First-principles data

Formula & Case & Method & Mean bond distance of the stretching bonds [Å] \\
\hline
α-quartz SiO2(0001) with 9.7 geminal silanols per nm² & band of the O-H stretch of hydrogen-bonded OH bonded to Si (the higher in wavenumber of 2 such; one mode per cell) at the reacting site before the step O-H* + SiMe3(NMe2) → O-SiMe3* + HNMe2, 1.4 nm² cell & rev-vdW-DF2 & 0.988 \\